First-principles data

Crystal, Symmetry, System, Method, Remark, Result
In2O3 with an amorphous structure, -, "In atom (bonded to 5 O at 2.10 to 2.20 Å), quenched structure 6, no defects", r2SCAN with semicore states, "such values missed their lab check, which had only other elements; a learned potential made the glass", ¹¹⁵In C_Q -200 MHz
zincite (ZnO), -, "Zn-site vacancy paired with a Li-for-Zn substitution (V_Zn–Li_Zn), charge -1, spin 1, about C1 symmetry, nucleus: Zn with 4 O at 1.94 to 2.00 Å, 5.33 Å from the atom with the most spin", HSE06 hybrid DFT, -, ⁶⁷Zn quadrupolar coupling constant C_Q 16.8 MHz; electric field gradient asymmetry parameter 0.45; spin density integrated over the atom's Voronoi cell 0.004 electrons; atomic s spin population ρ_s (PAW sphere) -0.005 electrons; site-projected net spin of p character (PAW sphere) -0.007 electrons; d-orbital spin population in the atom's PAW sphere 0.015 electrons
monoclinic ZrO2, P21/c, "Hf on Zr's site next to Mg on Zr's site, charge -1, spin 1/2, about C1 symmetry, nucleus: O with 1 Hf at 2.05 Å and 2 Zr at 2.08 to 2.21 Å, 2.68 Å from the atom with the most spin", HSE06 hybrid DFT, "this charge is never the stable one; the sign means little, as η is near 1", electric quadrupole interaction constant eQV_zz/h of O-17 -1.33 MHz; electric field gradient asymmetry parameter 0.99
W2C, #162, "F diffusing interstitially, slowest direction, parallel to [001]", r2SCAN + harmonic transition-state theory, "not checked against measurements; most of the impurity would be trapped at vacancies, so a measured diffusivity would be lower; reaching this path from the most stable site may cost more", log₁₀[D(100 °C)/(m² s⁻¹)] -39.5; log₁₀[D(400 °C)/(m² s⁻¹)] -24.9; log₁₀[D(800 °C)/(m² s⁻¹)] -18.2; apparent activation energy of the diffusion coefficient at 400 °C 2.41 eV; log10 of the diffusion pre-exponential factor D_0 (m²/s) at 400 °C -6.9
"amorphous Si2N2O with 1.7 NH2, 3.4 OH and 3.4 NH per nm², after adsorbing 5.1 HCl per nm²", -, 1.18 nm² cell, r2SCAN+rVV10, "a rebuilt layer, which a real surface needn't reach; one patch of a glass that a learned potential made; the starting surface has a lower form", "mean net atomic charge (Bader) before modification, surface Si that gains 1 added Cl neighbors 3.29 e; mean Bader charge of surface Si bonded to 1 added Cl, after modification 3.25 e; mean length of the intact back bonds to N, O before the modification (surface Si bonded to 1 Cl of the added atoms) 1.663 Å; mean length of the intact back bonds to N, O after the modification (surface Si bonded to 1 Cl of the added atoms) 1.657 Å"
Si dangling bond (backed by two O and one Si) with added O near the interface of SiO2 on Si(001) (model 2), -, "a-SiO2 side of interface 1, d = 0.9 Å", HSE06 hybrid DFT, one site in one model; the passivant also bonds to other atoms, "net spin moment, q = 0 1 μ_B; d_min of the O atom (bond to Si, q = 0) 1.618 Å; Q(O) from IAO analysis, charge state 0 -0.93 e; largest Hirshfeld-projected spin on any one atom, an Si atom, charge state 0 0.43 μ_B"
wurtzite AlN, #186, "Ti-for-Al substitution paired with a Ca-for-Al substitution (Ti_Al–Ca_Al), charge +1, spin 1/2, about C1 symmetry, nucleus: N with 3 Al at 1.90 to 1.94 Å and 1 Ca at 2.21 Å, with the most spin", r2SCAN on HSE06 geometries, -, ¹⁴N quadrupole coupling constant e²qQ/h 4.49 MHz; spin density integrated over the atom's Voronoi cell 0.684 electrons
rhombohedral LaAlO3, R-3c, interstitial Zn, r2SCAN meta-GGA, -, Bader charge on Zn for defect charge state q = +2 1.21 e; Bader charge on Zn for defect charge state q = +1 1.03 e; Bader charge on Zn for defect charge state q = -1 0.48 e
CoSi, #198, "free-standing (111) slab, 0.76 nm thick,, 12-layer film with dissimilar terminations: Co on top, cut 0.71 Å above the Si layer below it, 3 H/nm² ordered on the top surface, at 300 K with current in the [10-1] direction, partitioned by projection onto atom-centred spheres", r2SCAN meta-GGA, "magnetic here, unlike the bulk, perhaps spuriously; functionals differ widely on its moments; very sensitive to the Fermi level", "proportion of the total ballistic conductance G_bal in the hydrogen adlayer 0.1 %; ballistic conductance projected onto layer 1 from the top (Co), normalised to the total 5.8 %; ballistic conductance projected onto layer 2 from the top (Si), normalised to the total 2.1 %; ballistic conductance projected onto layer 3 from the top (Co), normalised to the total 28.4 %; ballistic conductance projected onto layer 4 from the top (Si), normalised to the total 0.6 %; ballistic conductance projected onto layer 5 from the top (Co), normalised to the total 7.0 %"
corundum (Al2O3), -, "Ge-for-Al substitution paired with a C-for-O substitution (Ge_Al–C_O), lowest-energy configuration for each charge state", r2SCAN meta-GGA, not checked against measurements, defect relaxation volume for q = 0 7.0 Å^3
atomic Br adsorbed on Al-terminated Al3Ta(110) precovered with 2.9 I per nm², -, 1.4 nm² cell, optB88-vdW//rev-vdW-DF2, the same calculation in rev-vdW-DF2 missed its lab check on clean surfaces, energy of adsorption (negative = exothermic) -3.21 eV; adsorption energy relative to that on the clean surface (positive = destabilized) 0.22 eV
F at the Σ3 (112)[1-10] symmetric tilt grain boundary in fcc Ir, -, "substituting for Ir, 1.38 solute atoms per nm²", r2SCAN meta-GGA, -, minimum F-Ir internuclear distance 2.10 Å; Bader charge q_B of the F impurity -0.64 e; additional expansion perpendicular to the boundary plane vs. the clean boundary -0.01 Å
HfSiO4, #141, "O-site vacancy paired with a B-for-Si substitution (V_O–B_Si), charge 0, spin 1/2, about Cs symmetry, nucleus: Hf with 8 O at 2.12 to 2.29 Å, 6.58 Å from the atom with the most spin", DD-PBE0 on HSE06 geometries, -, spin density integrated over the atom's Voronoi cell 0.003 electrons
α-cristobalite SiO2(101) at a surface fluorine density of 4.9 nm⁻², -, "ligand transfer F* + B(CH3)3 → CH3* + BF(CH3)2, which hands CH3 to a top Si atom (originally bonded to 3 O and 1 F), surface area of 1.63 nm² per cell", r2SCAN+rVV10, -, "r(C-Si) at the TS, bond formed 2.09 Å; r(B-F) at the TS, bond formed 1.57 Å; boron-carbon distance in the transition-state geometry, for the bond that breaks 1.82 Å; fluorine-silicon distance in the transition-state geometry, for the bond that breaks 1.79 Å; lower bound on the magnitude of the transition-state imaginary frequency 209 1/cm"
diffusion of the pair of substitutional Ta and a vacancy on Si sites along the (114)[1-10] symmetric tilt grain boundary in C11b MoSi2, -, -, RPBE, not checked against measurements, [22-1] migration barrier 4.93 eV
reaction ScI* + H* → Sc* + HI* on Sc/Si-terminated ScSi(010) (axes c < a < b), -, -, rev-vdW-DF2, this method puts whole depositions too far uphill, "reaction energy E_rxn, non-interacting separate adsorbates 2.77 eV"
beta-Ga2O3, C2/m, "Ti on Ga's site next to a vacancy of O, on the Ga site with 6 O neighbours at a mean 2.00 Å and the O site with 3 Ga neighbours at a mean 1.87 Å, net spin 0 μB at charge +1 and 1 μB at charge 0", r2SCAN + one-dimensional multiphonon theory with HSE06 coupling, "the pair isn't bound at some charges; from an extrapolated curve; such values missed their lab check badly, and real capture can be far faster", "electron capture cross-section σ_n at 300 K via direct multiphonon emission, defect charge q = +1 before capture 2.8e-16 cm²"
reaction Mo((CH3)3CN)2Cl2* → Mo(CH3C(CH2)(CH3)N)((CH3)3CN)Cl2* + H* on Mo(110) precovered with 5.7 CH3 per nm², -, in-plane cell area 1.75 nm², rev-vdW-DF2, -, "transition-state C–H bond length for the bond being broken 1.64 Å; ν_imag of the transition state (magnitude, slab frozen) 927 1/cm; transition-state net Bader charge of the adsorbate -2.15 e; ZPE(TS) − ZPE(reactant state) -0.18 eV"
"zb-GaN:Be,Sn with Be on 4.17% and Sn on 4.17% of cation sites", -, "relaxed lattice parameters and positions (zero stress), one Ga44Be2Sn2N48 SQS, no configurational averaging", r2SCAN+rVV10, -, cell volume per cation 22.61 Å^3
baddeleyite-type HfO2, -, "W-for-Hf substitution paired with a Sr-for-Hf substitution (W_Hf–Sr_Hf), charge +1, spin 1/2, about C1 symmetry, nucleus: Sr with 7 O at 2.33 to 2.47 Å, part of the defect, 2.37 Å from the atom with the most spin", DD-PBE0 on HSE06 geometries, this charge is never the stable one, ⁸⁷Sr quadrupolar coupling constant C_Q -68.5 MHz; spin density integrated over the atom's Voronoi cell 0.017 electrons
Au_5 cluster on TiN(111) with F at 100% of the next-layer N sites, -, "most stable structure located, not reacted with the substrate", RPBE, "the same calculation in r2SCAN+rVV10 missed its lab check; the intact adatom is only metastable; a larger cell may hold a lower, longer shape; the program warned about an electronic state; a cluster changed between flat and heaped in this method; the heaped form may be barely stable, or a saddle; an idealized termination", E_b/n relative to isolated adatoms (positive = attractive) 1.40 eV
ordered Hf0.5Zr0.5O2, #7, "Sb-for-Hf substitution (Sb_Hf), total spin moment of 1 μB in the 0 charge state and 0 μB in the -1 charge state", HSE06 hybrid DFT, one charge is never the lowest (negative U); such values missed their lab check, photoluminescence linewidth at 0 K for recombination of a conduction-band electron with the defect in charge state 0 0.58 eV
wurtzite-structure AlN containing 16.7 at.% calcium and 16.7 at.% titanium relative to total cations, -, "(0001) film, 0% biaxial strain, Al32Ca8Ti8N48 SQS cell, homogeneous polarization switching via the h-BN-like structure", HSE06 on r2SCAN+rVV10 geometries, not checked against measurements, "energy barrier to polarisation reversal, ΔE_b 337.0 meV per formula unit"
hexagonal GaN, -, "Sc-for-Ga substitution paired with a Mn-for-Ga substitution (Sc_Ga–Mn_Ga), charge +2, spin 1, about Cs symmetry, nucleus: Ga with 4 N at 1.92 to 2.04 Å, 3.2 Å from the atom with the most spin, mean of 2 alike", HSE06 hybrid DFT, the isotropic part lacks core polarization, "isotropic hf interaction constant a of ⁶⁹Ga 25.4 MHz; b(⁶⁹Ga) (axial hf term, A∥ = a + 2b) 1.78 MHz"
regular Al-O bond in the near-interface region of SiO2 on the polar surfaces of Al0.25Ga0.75N, -, "0.1 Å into the amorphous SiO2 from interface 1, the metal face, (0001), of Al0.25Ga0.75N against SiO2, total charge 0, reaction: Al-O + H2 → Al-H + H-O", HISS, one path at one site in one model; the reactants have a lower arrangement; not checked against measurements, initial-state energy relative to the isolated neutral site and gas-phase H2 0.05 eV
amorphous HfO2/amorphous InGa3Zn2O8 heterostructure, -, O atom (bonded to 1 H at 1.00 Å and 3 Hf at 2.17 to 2.31 Å; bonded to the added H; 3.3 Å into the amorphous HfO2 from the interface) at an O vacancy with added 2 H (charge +4; 1.0 Å into the amorphous HfO2 from the interface) in a stack, HSE06 hybrid DFT, one small model of the interface; includes a wider rearrangement of the stack; the passivant doesn't stay bonded at the defect, net charge on O from ground-state IAO population analysis -0.74 e
gas-phase dissociative ionization e⁻ + Ru(NH2)(hfac)(CO)2 → Ru(NH2)(CO)2 + hfac⁺ (rearranged) + 2 e⁻, -, hfac: hexafluoroacetylacetonato, B2GP-PLYP-D3(BJ)//ωB97X-D3(BJ), not checked against measurements, thermochemical onset at 0 K 13.82 eV
an O vacancy with added NH near the interface of amorphous SiO2 on amorphous InGaZnO4 (model 2), -, 0.5 Å into the amorphous InGaZnO4 from interface 1, HSE06 hybrid DFT, one site in one model; includes a wider rearrangement of the stack; a lower structure may be missing; the passivant doesn't stay bonded at the defect; an unsure charge correction; not checked against measurements, "binding energy of NH relative to the isolated radical (Fermi energy at the a-InGaZnO4 valence-band maximum, positive if favourable) 7.33 eV"
"Sr-doped polar orthorhombic (Pca2_1) ZrO2 with Sr on 3.12% of cation sites, compensating vacancies on 1.56% and uncompensated vacancies on 3.12% of the O sites", -, "σ = 0, Zr31SrO61 SQS (one configuration), homogeneous P reversal through P4_2/nmc", DFT (PBEsol), the same calculation in r2SCAN+rVV10 missed its lab check; real films switch at far lower fields, "ideal coercive field from the steepest point of the switching energy profile, forward 7.5 MV/cm; homogeneous-switching coercive field from the path's steepest slope, backward 4.1 MV/cm"
non-crystalline InGaZnO4 formed by cooling at 3 kelvin per picosecond, -, "O atom (neighbours Zn at 1.94 Å (which has 4 O), Zn at 2.03 Å (4 O), Zn at 2.11 Å (4 O), In at 2.13 Å (6 O); 3.46 Å from the defect) at an O vacancy (charge +2; the missing O was bonded to 2 In and 2 Zn; nearest metals Zn at 2.1 Å, In at 2.2 Å, In at 2.3 Å, Zn at 2.5 Å and Ga at 2.7 Å), 1 eV smearing, energy calibration from the experimental ZnO peak position", LAK with a full core hole on r2SCAN geometries, such values missed their lab check; a learned potential made the glass; includes a lasting rearrangement of the glass, "oxygen K-edge XAS onset (0.25 Mb cross-section threshold) 531.82 eV; O K-edge XAS intensity-weighted average energy (IWAE, 528–548 eV) 538.33 eV; O K-edge XAS peak position (1st of 3 peaks) 533.7 eV; O K-edge XAS peak position (peak 2 of 3) 536.2 eV; energy of the 3rd of 3 absorption maxima at the oxygen K edge 543.0 eV"
"OH/H-terminated Si(100)-(2×1) (one of each per dimer, all OH on the same side of the dimer row)", -, "S atom (in O2S; bonded to 2 O) of reacted SO2 (inserted into a surface Si-Si bond), surface concentration Γ = 0.85 nm⁻²", r2SCAN on r2SCAN+rVV10 geometries, "the surface is metastable, as it has a lower form; other products may be lower", atoms-in-molecules (AIM) charge on S in the ground state 1.16 e
amorphous-phase GeO2, -, "one N2 molecule, at one cell's bottleneck, in a ring of 7 Ge and 7 O atoms, centred 2.38 Å from the nearest atom of the undisturbed glass, closest contact N to O 2.70 Å", r2SCAN+rVV10, a learned potential made the glass, jump length across the barrier 5.8 Å; maximum net displacement of a glass atom in the jump over the barrier 0.1 Å; single-hop migration barrier from the shallower site (coarser settings) 0.63 eV; energy barrier for that single jump from its lower-energy side at coarser settings 0.69 eV